Computed values

We ran CCSD(T)//ωB97X-D3(BJ) on gaseous AlH2Et (name: ethyldihydridoaluminium) and found that its first vertical ionization energy is 9.95 eV and its adiabatic ionization energy is 8.96 eV.
We ran rev-vdW-DF2 on the surface reaction CH3N(C)CH2CH2N(CH2)CH3_ads → CH3N(C)CH2CH2N(CH)CH3_ads + H_ads on CoAl(110), Al/Co termination (remark: this method missed its lab check) and found that its transition-state energy relative to the adsorbed reactant is 0.23 eV.
When gaseous VCl3(NCO)⁻ (triplet, anion of: trichloro(isocyanato)vanadium) is calculated with ωB97X-D3(BJ), the zero point energy (ZPE) is 0.459 eV, the lowest harmonic vibrational wavenumber is 33 cm-1 and the highest normal-mode frequency (harmonic) is 2334 cm-1.
We ran scalar-relativistic r²SCAN on a pair of neutral Cu and Se atoms in vacuum (lowest state identified, negative values mean the selenium end is negative) and found that its dipole moment function μ(R) at R = 2 Å is -3.32 D.